First-principles data

| Formula | Symmetry | System | Theory | Remark | Result |
|---|---|---|---|---|---|
| cubic Y2O3 | - | N–Ge complex (N_O–Ge_Y), charge +3, spin 1/2, on the Y site with 6 O at a mean 2.28 Å, about C1 symmetry, nucleus: O with 1 Ge at 1.94 Å and 3 Y at 2.34 to 2.40 Å, 2.87 Å from the atom with the most spin | r²SCAN on HSE06 geometries | - | nuclear quadrupole coupling constant of ¹⁷O -4.58 MHz; site spin magnetisation (Voronoi-cell integration) 0.023 electrons |
| wurtzite GaN | - | vacancy–Al complex (V_N–Al_Ga), net spin 0 μB at charge +3 and 1 μB at charge +2 | DD-r²SCAN | one charge is never the lowest (negative U); the pair isn't bound at some charges; such values missed their lab check | photon energy of vertical emission on electron capture at charge +3, if radiative 1.82 eV; vertical hole photoionization energy of the defect in charge state +3 1.87 eV |
| TiSi2 | Fddd | free-standing 1.24 nm thick (010) film, with a the shortest axis and c the longest, 18 atomic layers, both faces Si-terminated and cut 0.72 Å above the next Ti layer, with 4.9 N atoms/nm² adsorbed in an ordered layer on the top face | r²SCAN | not checked against measurements; partly reconstructed from the ideal cut | E_ads per N atom (vs. ½ N2, negative = exothermic, ZPE excluded) -0.55 eV |
| the reaction Si2Cl6* → 2 SiCl3* on Si-terminated CoSi2(111) precovered with 2.7 Me-amd per nm² | - | 1.49 nm² cell, Me-amd: N,N'-dimethylacetamidinate | RPBE//rev-vdW-DF2 | the layer has a lower arrangement that the search missed; the barrier may be too low, as DFT didn't follow the whole path | transition-state energy referenced to the vapor-phase reactant 1.69 eV |
| wurtzite AlN | P63mc | Be on Al's site next to Sc on Al's site, charge +1, spin 1, about C1 symmetry, nucleus: N with 1 Be at 1.71 Å, 2 Al at 1.94 to 1.97 Å and 1 Sc at 2.14 Å, 3.23 Å from the atom with the most spin | DD-PBE0 on HSE06 geometries | - | ¹⁴N isotropic hyperfine coupling constant 12.3 MHz; dipolar hyperfine coupling T of ¹⁴N (A∥ = A_iso + 2T) 15.7 MHz; ¹⁴N nuclear quadrupole coupling constant 4.78 MHz; site spin magnetisation (Voronoi-cell integration) 0.683 electrons |
| hydroxylated bixbyite In2O3(111) with 3.4 bridging OH/nm² | - | reaction O-ZnMe* + H2O → O-Zn(OH)* + CH4 (co-reactant's ligand exchange; following O-H* + ZnMe2 → O-ZnMe* + CH4; the grafted Zn is bonded to one O and one OH of the surface), 1.78 nm² cell | transition-state theory on rev-vdW-DF2//r²SCAN+rVV10 | r2SCAN+rVV10 missed its lab check on barriers | log rate (base 10, s⁻¹ per free site) with the gas at 1 Torr as the initial state, at 200 °C -3.4; log rate (base 10, s⁻¹ per free site) with the gas at 1 Torr as the initial state, at 300 °C -2.5; log rate (base 10, s⁻¹ per free site) with the gas at 1 Torr as the initial state, at 400 °C -1.9; log10 k (s⁻¹) for barrier crossing from the adsorbed state, 100 °C -5.3; log10 k (s⁻¹) for barrier crossing from the adsorbed state, 200 °C -1.5; log10 k (s⁻¹) for barrier crossing from the adsorbed state, 300 °C 0.9 |
| bcc Mo symmetric tilt Σ9 (221)/[1-10] GB with Bi solute | - | one solute atom per 0.89 nm² | PBEsol | the same calculation in r2SCAN missed its lab check | energy change on moving the solute from a substitutional site in bulk Mo to the most stable segregation site -1.89 eV |
| hydroxylated alpha-Al2O3 (0001) carrying 15.3 × 10¹⁴ bridging OH/cm² | - | gain peak (mostly the O-H stretch of hydrogen-bonded OH bonded to two Al; the lower in wavenumber of 2 such) in the infrared difference spectrum (after less before, reacting groups only, field normal to the surface, 20 cm-1 line width) of the step O-H* + MoOCl4 → O-MoOCl3* + HCl, 1.4 nm² cell | r²SCAN+rVV10 | not checked against measurements; the product may have lower forms | ΔIIR gained per cell (equal-height single line) 78 km/mol |
| o-ZrO2 (Pca2₁, polar) with 1.56% of O sites vacant and uncompensated | - | (111) film at -2% biaxial strain, Zr32O63 cell, uniform polarization reversal with the polar and spacer layers swapping roles | HSE06 on r²SCAN+rVV10 geometries | not checked against measurements | energy barrier for polarization reversal 27.3 meV per formula unit |
| interstitial H in a-InGaZnO4 cooled at a rate of 270 K ps⁻¹ | - | mean over samples, Fermi level at the conduction band minimum, against ½H2 | HISS | a learned potential made the glass; the activation energy is too high, to judge by measurements | E_form,min + E_mig (long-range), charge +1 0.55 eV |
| the reaction HfNI* + H* → HfN* + HI* on Hf/N-terminated HfN(100) | - | - | harmonic transition-state theory on rev-vdW-DF2 | this method missed its lab check on barriers; freeing the products takes more than this barrier; the path's real top is probably higher; only an estimate, as no saddle converged; a reactant or product has no intact minimum | log₁₀(k1/s⁻¹), forward step, per site with θ = 1 for each adsorbed reactant, T = 200 °C -14.5; log₁₀(k1/s⁻¹), forward step, per site with θ = 1 for each adsorbed reactant, T = 300 °C -9.8; log₁₀(k1/s⁻¹), forward step, per site with θ = 1 for each adsorbed reactant, T = 400 °C -6.5 |
| the gas-phase dissociation NbF5(SMe2) → NbF5 + Me2S | - | - | PBE0-D3(BJ)//ωB97X-D3(BJ) | not checked against measurements | D_0 0.88 eV |